Calculated properties

compound & space group & case & method & remark & result \\
\hline
iridium monosilicide & Pnma & Br$_{i}$ center, Br kicks out one Si and occupies its site, Br$_2$ partial pressure of 1 bar, neglecting compound formation & RPBE on rescaled r2SCAN geometries & not checked against measurements; the lowest interstitial has a host atom off its site, which may take a high barrier to reach; the small cell strains the interstitial, raising its energy & log10 of the bromine solubility (atoms per host atom) at 100 °C -82.8; log10 of the bromine solubility (atoms per host atom) at 400 °C -47.9; log10 of the bromine solubility (atoms per host atom) at 800 °C -31.6 \\
step Rh(C8H12)* → Rh(cyclo-CCH$_2$CH$_2$CHCHCH$_2$CH$_2$CH)* + H* on Rh(100) & - & cod: 1,5-cyclooctadiene & r2SCAN+rVV10//rev-vdW-DF2 & the same calculation in rev-vdW-DF2 missed its lab check & barrier height from the adsorbed reactant to the transition state 0.24 eV \\
anatase-type TiO$_2$ with a clean exposed (101) plane & - & ordered monolayer of the thiol C6H5F9S (R-SH → RS* + H*, R = 1H,1H,2H,2H-perfluorohexyl, H* on a surface anion), grafting density 3.45 molecules/nm², 2 per simulation cell & rev-vdW-DF2 & not checked against measurements; protons moved, so the layer isn't quite the equation's product & average reaction energy per adsorbate (uncoated surface and gas as reference, negative = favourable) -1.21 eV; monolayer formation energy per unit area from the uncoated surface and the gas (negative if favourable) -4.2 eV/nm² \\
H$_2$O(ads) on NiAl(100) with Al termination & - & - & RPBE//rev-vdW-DF2 & the same calculation in rev-vdW-DF2 missed its lab check & ΔE$_{ads}$ (negative for stable adsorption) -0.51 eV \\
scandium trialuminide & Pm-3m & L12 phase, uniaxially compressed along [111] with the remaining stresses relaxed to zero & RPBE & not checked against measurements; in r2SCAN an instability sets in before the peak & theoretical compressive strength at the first true-stress peak 37.6 GPa; nominal compressive strain at the stress maximum 19 % \\
SiO$_2$ (amorphous, Si:OH = 6:1, model formula Si$_{36}$O$_{75}$H$_6$) & - & reaction Si-OH + CH3OH → Si-OCH3 + H2O of one molecule with one Si-OH bond, at one 1.61 Å bond picked for a low transition state, with the attacked Si bonded to 4 O, and the leaving O to 1 H and 1 Si at an angle of 120° to the bond, in the product & r2SCAN+rVV10 & the glass is a bond-switching model & atoms-in-molecules (AIM) charge on the Si undergoing attack 3.26 e; net Bader charge on the reacting molecule's O -1.40 e \\
zircon-type hafnium silicate & - & As$_{i}$ center & DD-RSH-CAM & a lower state may be missing; the carriers may be the host's own; a charge may not be stable; a further charge may be stable; this method missed its lab check & lowest stable charge state -5 e \\
amorphous ternary oxide containing gallium and zinc in a mole ratio of 2 to 1 & - & O atom (bonded to 2 Ga and 1 Zn; 3.08 Å from the defect) at an O vacancy (charge +2; the missing O was bonded to 2 Ga and 1 Zn; nearest metals Ga at 2.3 Å, Ga at 2.5 Å, Ga at 2.6 Å, Zn at 3.1 Å and Ga at 3.4 Å) & r²SCAN & not checked against measurements; a learned potential made the glass; without the cell's charged background, about 0.2 eV higher per unit of positive charge; with the core hole its sign may differ & O 1s binding energy shift in the initial-state approximation, relative to the O mean in the pristine film 0.21 eV; initial-state ΔBE(O 1s) vs. the same atom without the defect 0.11 eV \\
the gas-phase insertion VOCl3 + SiF2 → VO(SiClF2)Cl2 & - & - & CCSD(T)//ωB97X-D3(BJ) & the same calculation in ωB97M-V missed its lab check on activation energies; its basis overbinds saddles with such heavy atoms, so the barrier is probably too low & enthalpy barrier at 298 K with respect to the free reactants on the singlet potential energy surface 13.1 kJ mol⁻¹ \\
monoclinic zirconia & - & C$_{i}$ center, total spin moment of 1 μB in the -3 charge state and 0 μB in the -4 charge state, with a metastable structure in the -4 charge state & HISS & one charge is never the lowest (negative U); the same atoms are lower as another defect; the host also self-traps holes; such barriers missed their lab check, and real ones can be far lower & Marcus-theory energy barrier to hole capture, initial charge -4 2.22 eV \\
bixbyite indium oxide & - & Ag$_{In}$ center, In site with O coordination number 6 and average bond distance 2.18 Å, supercell moment 1 μB for charge +1, 0 μB for charge 0, metastable atomic arrangement for charge 0 & DD-r2SCAN & a lower electronic state was found; such values missed their lab check & relaxation energy in charge state +1, from the equilibrium geometry of charge state 0 0.85 eV; HR factor, q = +1, starting at the q = 0 geometry 21; ħΩ (charge +1, +1/0 configuration coordinate) 34 meV; relaxation energy in charge state 0, from the equilibrium geometry of charge state +1 0.96 eV; HR factor, q = 0, starting at the q = +1 geometry 27; ħΩ (charge 0, +1/0 configuration coordinate) 31 meV \\
amorphous ternary oxide containing indium and gallium in a mole ratio of 2 to 1 & - & In atom (with a share of the trapped electrons; neighbours O at 2.12, 2.19, 2.26, 2.45 and 2.65 Å; nearest metal Ga at 2.79 Å; 1.64 Å from the defect) at an O vacancy (charge 0; the missing O was bonded to 2 In and 1 Ga; nearest metals In at 1.6 Å, Ga at 1.7 Å, In at 2.6 Å, In at 3.3 Å and In at 3.6 Å) & r²SCAN & not checked against measurements; a learned potential made the glass; with the core hole its sign may differ & In 1s binding energy shift in the initial-state approximation, relative to the In mean in the pristine film 0.52 eV; initial-state ΔBE(In 1s) vs. the same atom without the defect 0.39 eV \\
Zn-W codoped zincblende GaN with 6.25% and 2.08% of the cations replaced, respectively & - & fully relaxed Ga$_{44}$Zn$_3$WN$_{48}$ supercell, one special quasi-random structure & r2SCAN+rVV10 & not checked against measurements & relative energy with respect to the wurtzite phase 2.8 meV per formula unit \\
interstitial O near the interfaces of Hf$_{0.5}$Zr$_{0.5}$O$_2$ over SiO$_2$ on Si(001) & - & 2.6 Å into the amorphous SiO2 from interface 4, the lower (001) face of Si against SiO2, bonded to 1 O + 1 Si at charge 0, Fermi level at the VBM of Si, against O2 molecules & HISS & one site in one model; not converged with the cell's size; not checked against measurements & ΔH$_f$ (q = 0) 0.68 eV \\
alpha-AlF$_3$ (01-12), 5-fold coordinated site & - & ligand transfer F* + SiCl4 → Cl* + SiFCl3, which hands Cl to a top Al atom (originally bonded to 5 F; already with 1 Cl in place of as many F), A = 1.92 nm² per surface cell & r2SCAN+rVV10 & this method missed its lab check on barriers; other bonds change too; the barrier may be largely the molecule's release from another site & E$_a$ from the adsorbed state 0.50 eV; transition-state energy vs. reactants at infinite separation -0.21 eV; backward barrier from the adsorbed product state 0.12 eV \\
polar orthorhombic (Pca21) HfO2 with Sc on 6.25% of the cation sites and compensating vacancies on 1.56% of the O sites & - & (001) film at -1% biaxial strain, one quasi-random Hf30Sc2O63 cell, uniform polarization reversal with the polar and spacer layers swapping roles & HSE06 on r2SCAN+rVV10 geometries & - & calculated band gap E$_g$ (at the transition state) 5.67 eV \\
YF$_3$(010) facet & - & ligand transfer F* + HCl → Cl* + HF, which hands Cl to a top Y atom (originally bonded to 8 F), A = 1.66 nm² per surface cell & RPBE//r2SCAN+rVV10 & not checked against measurements & energy of the deepest well located, relative to the separated reactants -0.08 eV; ΔE$_{reaction}$, most strongly bound state found to noninteracting products 0.38 eV \\
amorphous In-Ga-Zn oxide (In:Ga:Zn = 1:1:2) & - & H atom (neighbours Ga at 1.66 Å (which has 4 O), In at 2.17 Å (4 O); nearest O at 2.38 and 2.51 Å) at an O vacancy with one H 2.2 Å away (charge 0; as H on metal; the missing O was bonded to 2 Ga and 1 Zn; the metals nearest to the vacant site are Ga at 1.9 Å, Zn at 2.5 Å, Ga at 2.7 Å, Zn at 3.1 Å and Zn at 3.2 Å) & HSE06 on r2SCAN geometries & not checked against measurements; a learned potential made the glass; this form is never the stable one in HSE06 & A$_{iso}$(¹H) 13.2 MHz; weakest principal hyperfine coupling to the hydrogen-1 nucleus 11.2 MHz; principal ¹H hyperfine coupling constant of intermediate magnitude 11.3 MHz; principal value of A(¹H) with the largest magnitude 17.0 MHz \\
threefold-coordinated Si atom with one dangling bond and three Si neighbours, near the interface between SiO$_2$ and Si(001) (model no. 3) & - & 0.8 Å into the Si from interface 2, total charge 0, reaction: Si• + HCl → Si-Cl + H & r2SCAN+rVV10 & one path at one site in one model; the released atom ends up bonded, not free; may include a change elsewhere in the stack; not checked against measurements & apparent reaction barrier measured from the isolated neutral dangling bond and gaseous HCl 1.05 eV; energy of the final state with respect to the neutral dangling bond plus free HCl -0.03 eV \\
GeSe$_2$ in the amorphous state & - & one triplet O2 molecule & r2SCAN+rVV10 & not checked against measurements; a learned potential made the glass; the search can miss sites where the gas takes an electron or reacts & solution energy at the most stable site (relative to the free gas, negative if bound, median of 5 cells) -0.25 eV; zero-point-corrected solution energy at the lowest-energy site (gas-phase reference, negative when bound, median over 5 cells) -0.23 eV \\
WOF$_2$(OH)$_3$²⁻ ion in water solution & - & octahedral, spin multiplicity 2 & ωB97M-V/SMD//B3LYP-D4 with no outer waters & - & highest occupied molecular orbital (HOMO) energy -7.058 eV; lowest virtual orbital energy ε$_L$ (possibly a diffuse state) 1.024 eV; implicit-solvent free energy of solvation -905.8 kJ mol⁻¹; magnitude of the dipole moment with the center of mass as origin 2.95 D \\
vapor-phase oxidative addition (OA) step IrCl(CO)$_2$ + CH$_3$OH → IrH(CH$_3$O)Cl(CO)$_2$ & - & - & CCSD(T)//ωB97X-D3(BJ) & the same calculation in ωB97M-V missed its lab check on activation energies; its basis overbinds saddles with such heavy atoms, so the barrier is probably too low & enthalpy barrier at 298 K with respect to the free reactants on the singlet potential energy surface 32.6 kJ mol⁻¹ \\
clean Pt(111) & - & reaction AlMe2(OiPr) → AlMe(OiPr)* + Me* (dissociative adsorption), lateral cell area of 1.07 nm² & r2SCAN+rVV10 & this method missed its lab check on barriers; a higher saddle may lie on the way; a lower path may exist; its electronic state is in doubt; the saddle covers only a later part of the step; the saddle covers only part of the step & reverse barrier 0.41 eV \\
the product complex of the gas-phase abstraction MoH2(EtCp)2 + OH → MoH(EtCp)2 + H2O & - & doublet & ωB97X-D3(BJ) & - & relative entropy at 298 K and 1 bar (vs. separated reactants) -122.6 J/(mol K); Hirshfeld charge of the first reactant fragment 0.19 e; integrated spin density on the atoms of reactant 1 1.00 \\